Calculated properties

crystal & system & method & remark & result \\
\hline
clean (110) surface of tungsten & reaction [C4H9S]* + LaCp3 → C5H5* + [C4H9S]La(C5H5)2 (LaCp3 = tris(cyclopentadienyl)lanthanum) at a full inhibitor layer of butanethiol (bound by BuSH → C4H9S* + ½ H2; 6.1 per nm²), 1.48 nm² surface unit cell, gas-phase pressure of 10 Pa & transition-state theory on optB88-vdW//r2SCAN+rVV10 & not checked against measurements; an inhibitor lifts off the surface, over an unknown barrier; from a constrained structure, not a true saddle; with estimated vibrations & log10[k(250 °C)/s⁻¹] for the adsorbed precursor state reacting -64.9 \\
bare Cu(111) & reaction [C4H9S]* + Si(OH)(OtBu)3 → OH* + [C4H9S]Si(OtBu)3 (Si(OH)(OtBu)3 = tris(tert-butoxy)(hydroxy)silane) at a full inhibitor layer of butanethiol (bound by BuSH → C4H9S* + ½ H2; 6.1 per nm²), less one molecule per cell,, 1.48 nm² cell, gas at 10 Pa & transition-state theory on r2SCAN+rVV10 & not checked against measurements; a surface atom is drawn up, over an unknown barrier; an inhibitor lifts off the surface, over an unknown barrier; from a constrained structure, not a true saddle; with estimated vibrations & log10 of the first-order pre-exponential factor for reaction of the adsorbed species in s⁻¹ at 250 °C 14.1; log10[k(250 °C)/s⁻¹] for the adsorbed precursor state reacting -24.0 \\
amorphous Si3N4 with 4.3 NH2 and 4.3 NH per nm², carrying the product of CoCp(CO)2 → Co(C5H5)(CO)* + CO & reaction Co(C5H5)(CO)* + H2 → Co(C5H5)(CO)(H2) (which leaves the surface, with the co-reactant's H-H bond parted), 1.16 nm² cell, gas at 10 Pa & transition-state theory on r2SCAN+rVV10 & not checked against measurements; a lower path may exist; a spin crossing wasn't calculated; a structure isn't fully relaxed; its edge-sharing tetrahedra may be unusually reactive; its electronic state is in doubt; one patch of a glass that a learned potential made; the precursor's own reaction is doubtful; the slab has a lower form & log10(r$_{net}$ / s⁻¹) per site at 150 °C, competing reactions neglected -6.4; log10(r$_{net}$ / s⁻¹) per site at 250 °C, competing reactions neglected -4.4; log10(r$_{net}$ / s⁻¹) per site at 350 °C, competing reactions neglected -3.0; log10(r$_{net}$ / s⁻¹) per site at 450 °C, competing reactions neglected -1.9 \\
a-Ta$_{2}$O$_{5}$ with a surface OH coverage of 4.7 per nm² & reaction MoCl5 → MoCl4* + Cl* at a full inhibitor layer of (dimethylamino)trimethylsilane (bound by SiMe3(NMe2) + H* → SiC3H9* + C2H7N; 3.9 per nm²), less one molecule per cell,, 1.27 nm² surface unit cell, gas-phase pressure of 10 Pa & transition-state theory on optB88-vdW//r2SCAN+rVV10 & not checked against measurements; a higher saddle may lie on the way; a product has no bond to the surface, and might desorb; an unconfirmed saddle; one patch of a glass that a learned potential made; the slab has a lower form; with estimated vibrations & log10(k_−1/s⁻¹) for the reverse step at 400 °C 3.3 \\
TiN(100) (clean surface) & reaction Mo(cht)(CO)3 → C10H7MoO3* + H* (by C-H scission, on the surface's metal atoms; Mo(cht)(CO)3 = tricarbonyl(cycloheptatriene)molybdenum) at a full inhibitor layer of 3-hexyne (bound by hexyne → C6H9* + ½ H2; 2.8 per nm²), less one molecule per cell,, 1.78 nm² surface unit cell, gas-phase pressure of 10 Pa & transition-state theory on r2SCAN+rVV10 & not checked against measurements; from a constrained structure, not a true saddle; its electronic state is in doubt; other bonds change too; with estimated vibrations & Arrhenius activation energy for reaction from the adsorbed state (250 °C) 1.57 eV; log10 of the first-order pre-exponential factor for reaction of the adsorbed species in s⁻¹ at 250 °C 13.1; log10[k(250 °C)/s⁻¹] for the adsorbed precursor state reacting -2.0 \\
a-HfO$_{2}$ with a surface OH coverage of 6.7 per nm² & reaction C2H5* + H2O → C2H6O + H* at a full inhibitor layer of iodoethane (bound by EtI → C2H5* + I*; 1.7 per nm²), 1.19 nm² surface unit cell, gas-phase pressure of 10 Pa & transition-state theory on rev-vdW-DF2//r2SCAN+rVV10 & r2SCAN+rVV10 missed its lab check on layers' densities and losses; one patch of a glass that a learned potential made; other bonds change too & Arrhenius activation energy of the gaseous product's desorption step, 250 °C 0.77 eV; base-10 logarithm of the product desorption rate constant in s⁻¹ at 250 °C 10.0 \\
wurtzite CoO(0001) with 5.7 bridging OH per nm² (a model of cobalt's native oxide) & MoO2Cl2 adsorbed on a full inhibitor layer of aniline (bound by aniline + OH* → C6H6N* + H2O; 3.6 per nm²), less one molecule per cell,, 1.40 nm² cell, gas at 10 Pa & transition-state theory on HSE06-D3(BJ)//r2SCAN+rVV10 & not checked against measurements; with estimated vibrations & log10 of the equilibrium site occupancy (fraction of sites) by the intact molecule at 400 °C, neglecting reactions 0.0 \\
methylated amorphous SiO2 (a model of SiOCH), with 2.8 Si-CH3 and 1.4 OH per nm² & reaction [C9H17N2]* + Ru(tmm)(CO)3 → [C9H17N2]Ru(tmm)(CO)2* + CO (Ru(tmm)(CO)3 = tricarbonyl(trimethylenemethane)ruthenium) at a full inhibitor layer of 1,3-diisopropylimidazol-2-ylidene (bound by IiPr + H* → C9H17N2*; 0.7 per nm²), 1.45 nm² cell & HSE06-D3(BJ)//r2SCAN+rVV10 & not checked against measurements; a higher saddle may lie on the way; from a constrained structure, not a true saddle; one patch of a glass that a learned potential made; the slab may have a lower form & transition-state energy referenced to the reactants at infinite separation 2.10 eV; activation energy from the adsorbed state 2.73 eV \\
GaN(0001) fully covered by OH and H$_{2}$O in a 3:1 ratio, one per top Ga site & reaction O-H* + MoF6 → O-MoF5* + HF, 1.05 nm² surface unit cell, gas-phase pressure of 10 Pa & transition-state theory on HSE06-D3(BJ)//r2SCAN+rVV10 & r2SCAN+rVV10 missed its lab check on sticking probabilities; a higher saddle may lie on the way; includes a surface proton's move; the polar slab has an unscreened field; the slab has a lower form & Arrhenius activation energy for reaction from the adsorbed state (250 °C) 0.49 eV; log10[k(250 °C)/s⁻¹] for the adsorbed precursor state reacting 9.1 \\
bare Mo(110) & reaction MoF6 → MoF4* + F* + F* at a full inhibitor layer of acetylacetone (enol) (bound by Hacac → C5H7O2* + ½ H2; 3.3 per nm²), 1.54 nm² cell, gas at 10 Pa & transition-state theory on r2SCAN+rVV10 & not checked against measurements; each molecule is taken to wait as the bound ion; the adsorbed precursor is ionized, so this holds only at about one per cell; the inhibitors move aside, over an unknown barrier; with estimated vibrations & Arrhenius activation energy for reaction from the adsorbed state (400 °C) 0.23 eV; log10 of the first-order pre-exponential factor for reaction of the adsorbed species in s⁻¹ at 400 °C 12.3; log10[k(400 °C)/s⁻¹] for the adsorbed precursor state reacting 10.6; log₁₀ of the forward reaction rate per surface site (s⁻¹) at 400 °C, back reaction ignored 4.1 \\
W native oxide, modeled as a-WO$_{3}$ with 4.1 OH/nm² & reaction O-[C5H13O2Si]* + MoO2Cl2 → O-MoO2Cl* + [C5H13O2Si]Cl at a full inhibitor layer of trimethoxy(propyl)silane (bound by Si(nPr)(OMe)3 + H* → SiC5H13O2* + CH4O; 2.0 per nm²), 1.46 nm² surface unit cell, gas-phase pressure of 10 Pa & transition-state theory on optB88-vdW//r2SCAN+rVV10 & not checked against measurements; an unconfirmed saddle; one patch of a glass that a learned potential made; the separated products may be too high; with estimated vibrations & log10(r$_{net}$ / s⁻¹) per site at 250 °C, competing reactions neglected -10.6; log10(r$_{net}$ / s⁻¹) per site at 400 °C, competing reactions neglected -8.4; log10(r$_{net}$ / s⁻¹) per site at 550 °C, competing reactions neglected -7.0 \\
clean (0001) surface of ruthenium & tris(acetylacetonato)ruthenium adsorbed on a full inhibitor layer of aniline (bound by aniline → C6H6N* + ½ H2; 1.9 per nm²), in-plane cell area 1.57 nm² & rev-vdW-DF2//r2SCAN+rVV10 & not checked against measurements; it binds more strongly between the inhibitors & adsorption energy for molecular (undissociated) adsorption, negative if favourable -0.88 eV \\
bare Rh(111) & reaction Hf(NMe2)4 → C8H23HfN4* + H* (by C-H scission; Hf(NMe2)4 = tetrakis(dimethylamido)hafnium) at a full inhibitor layer of aniline (bound by aniline → C6H6N* + ½ H2; 3.0 per nm²), 0.99 nm² cell, gas at 10 Pa & transition-state theory on optB88-vdW//r2SCAN+rVV10 & not checked against measurements; its electronic state is in doubt; r2SCAN+rVV10's magnetism here may be an artefact; with estimated vibrations & log10[k(250 °C)/s⁻¹] for the adsorbed precursor state reacting -1.0 \\
amorphous Al2O3 with 7.2 OH per nm² & reaction O-H* + MoO2(acac)2 → O-MoO2(acac)* + Hacac (MoO2(acac)2 = bis(acetylacetonato)dioxomolybdenum) at a full inhibitor layer of (dimethylamino)trimethylsilane (bound by SiMe3(NMe2) + H* → SiC3H9* + C2H7N; 2.7 per nm²), 1.11 nm² cell, gas at 10 Pa & transition-state theory on r2SCAN+rVV10 & not checked against measurements; from a constrained structure, not a true saddle; one patch of a glass that a learned potential made; the slab has a lower form; the true top may be higher; with estimated vibrations & Arrhenius activation energy for reaction from the adsorbed state (250 °C) 1.23 eV; log10 of the first-order pre-exponential factor for reaction of the adsorbed species in s⁻¹ at 250 °C 10.1; log10[k(250 °C)/s⁻¹] for the adsorbed precursor state reacting -1.7; log10(k_−1/s⁻¹) for the reverse step at 250 °C 1.5; log10 of the reactive sticking coefficient at 250 °C -12.7 \\
hydrogen-terminated silicon (110) surface with one H atom on each topmost Si & reaction Si3H8 → SiH2(SiH3)* + SiH3* (opening one of the surface's Si-Si bonds), 1.25 nm² surface unit cell, gas-phase pressure of 10 Pa & transition-state theory on rev-vdW-DF2//r2SCAN+rVV10 & this method missed its lab check on sticking probabilities; with estimated vibrations & log10[k(250 °C)/s⁻¹] for the adsorbed precursor state reacting -15.7 \\
disordered RuO$_{2}$ layer on Ru(0001), with 3.8 OH per nm² (a model of ruthenium's native oxide) & reaction Mo(NtBu)2(NMe2)2 → C12H29MoN4* + H* (by C-H scission; Mo(NtBu)2(NMe2)2 = bis(tert-butylimido)bis(dimethylamido)molybdenum), 1.57 nm² surface unit cell, gas-phase pressure of 10 Pa & transition-state theory on rev-vdW-DF2//r2SCAN+rVV10 & this method missed its lab check on sticking probabilities; includes a change of the surface's moments; its electronic state is in doubt; one patch of a glass that a learned potential made; the product can fall back, so it assumes a further step that takes 1 s; with estimated vibrations & log10(r$_{net}$ / s⁻¹) per site at 150 °C, competing reactions neglected -5.5; log10(r$_{net}$ / s⁻¹) per site at 250 °C, competing reactions neglected -4.5; log10(r$_{net}$ / s⁻¹) per site at 350 °C, competing reactions neglected -3.9; log10(r$_{net}$ / s⁻¹) per site at 450 °C, competing reactions neglected -5.1 \\
(0001)-oriented wurtzite ZnO with a hydroxyl-terminated surface carrying 5.6 bridged OH groups/nm² & reaction HfCp(NMe2)3 → Hf(C5H5)(NMe2)2* + NMe2* (HfCp(NMe2)3 = (cyclopentadienyl)tris(dimethylamido)hafnium), 1.08 nm² surface unit cell, gas-phase pressure of 10 Pa & transition-state theory on rev-vdW-DF2//r2SCAN+rVV10 & this method missed its lab check on sticking probabilities; a lower, reacted state exists; includes a rearrangement of the surface; the adsorbed molecule has a nearly broken bond; the polar slab has an unscreened field; the saddle may be that of another motion; with estimated vibrations & log10[k(250 °C)/s⁻¹] for the adsorbed precursor state reacting 5.9 \\
clean c-TaN(100), distorted & MoCl5 adsorbed on a full inhibitor layer of pyridine (bound by pyridine → C5H4N* + ½ H2; 5.2 per nm²), in-plane cell area 1.54 nm² & rev-vdW-DF2//r2SCAN+rVV10 & not checked against measurements; the adsorbed precursor is ionized, so this holds only at about one per cell; the ideal slab's distortion is peculiar to this cell; the reference layer relaxed to a lower form & adsorption energy for molecular (undissociated) adsorption, negative if favourable -2.05 eV \\
H-terminated Si$_{0.5}$Ge$_{0.5}$(100)-(2×1) (one H per dimer atom) & reaction MoF6 → MoF5* + F* (opening one of the surface's Si-Ge bonds), in-plane cell area 1.22 nm² & rev-vdW-DF2//r2SCAN+rVV10 & r2SCAN+rVV10 missed its lab check on barriers; a spin crossing wasn't calculated; an electron probably moves on adsorption; from a constrained structure, not a true saddle; its electronic state is in doubt; one random arrangement of the alloy; the path was followed in a higher electronic state & activation energy from the adsorbed state 1.00 eV \\